First-principles data

Q: What does PBE give for a neutral O vacancy (next to 3 Al and 1 Zn) in MgZnAl4O8 (F-43m) (28-atom cell, from the pure elements)?
A: The defect formation energy is 5.59 eV.

Task: estimate the TPSS result for a neutral vacant Hf site (Va_Hf) in Hf2TiCN2 (P-3m1, No. 164) (supercell size: 24 atoms, reference: pure elements) (remark: doubtful: it includes the strain energy of another functional's geometry).
Answer: defect formation energy 5.77 eV

Task: estimate the rVV10 result for a neutral H interstitial in graphite (C) (P63/mmc) (48-atom cell, from the pure elements).
Answer: defect formation energy 1.52 eV

Task: estimate the PET-OMAD-S (machine-learned potential) result for a neutral vacant Mo site (Va_Mo) in Mo6PtAl (Pm-3, No. 200) (supercell size: 32 atoms, reference: pure elements).
Answer: defect formation energy 3.14 eV

Q: What does MACE-MPA-0 (machine-learned potential) give for a neutral Co vacancy in CoNi (R-3m) (32-atom cell, Ni-rich)?
A: The defect formation energy is 1.64 eV.

Q: What does SevenNet-l3i5 (machine-learned potential) give for a neutral Mg vacancy in MgZn3O4 (P3m1) (32-atom cell, from the pure elements)?
A: The defect formation energy is 7.86 eV.

Task: estimate the r2SCAN result for a neutral vacant Mn site (Va_Mn) in MnP (Pnma, No. 62) (P-rich environment, 32 atoms per supercell) (remark: doubtful: it includes the strain energy of another functional's geometry).
Answer: defect formation energy 0.71 eV

Task: estimate the SevenNet-l3i5 (machine-learned potential) result for neutral antisite S on the W sublattice (S_W) in WTiS2Te2 (P-6m2, No. 187) (supercell size: 24 atoms, reference: pure elements) (remark: doubtful: it includes the strain energy of another functional's geometry).
Answer: defect formation energy 1.71 eV

Q: What does PBEsol give for neutral antisite Al on the Ga sublattice (Al_Ga) (site 2 of 3) in ordered Ga0.875Al0.125P0.25As0.75 (R3, No. 146) (supercell size: 32 atoms, reference: pure elements)?
A: The defect formation energy is -0.26 eV.

Task: estimate the PBEsol result for a neutral Se vacancy (site 3 of 3) in a sheet of SnPt2S3Se3 (27-atom cell, from the pure elements).
Answer: defect formation energy 1.98 eV

Q: What does r2SCAN+rVV10 give for a neutral vacant Hf site (Va_Hf) (16-fold site) in Hf3Ni2Si3 (Cmcm, No. 63) (supercell size: 48 atoms, reference: pure elements) (remark: doubtful: it includes the strain energy of another functional's geometry)?
A: The defect formation energy is 4.07 eV.

Q: What does r2SCAN give for neutral antisite Ag on the Se sublattice (Ag_Se) in tetragonal AgInSe2 (supercell size: 32 atoms, reference: pure elements) (remark: doubtful)?
A: The defect formation energy is 2.62 eV.

Task: estimate the MACE-MPA-0+D3(BJ) (machine-learned potential) result for neutral Li in an interstitial position (Li_i) in ordered Ga1.5Al0.5O3 (Cm, No. 8) (supercell size: 30 atoms, reference: pure elements).
Answer: defect formation energy -0.54 eV

Q: What does SevenNet-0 (machine-learned potential) give for a neutral O self-interstitial (O_i) in θ-Al2O3 (C2/m, No. 12) (O-rich environment, 60 atoms per supercell)?
A: The defect formation energy is 2.42 eV.

Task: estimate the PET-OMAD-S (machine-learned potential) result for a neutral vacant Mo site (Va_Mo) (site 2 of 2) in ordered W0.5Mo0.5N (P3m1, No. 156) (supercell size: 32 atoms, reference: pure elements).
Answer: defect formation energy -0.20 eV

Task: estimate the r2SCAN+D4 result for a neutral Cu interstitial in BiSb5Se3Te6 (Cm) (45-atom cell, from the pure elements) (remark: doubtful: it includes the strain energy of another functional's geometry).
Answer: defect formation energy 1.20 eV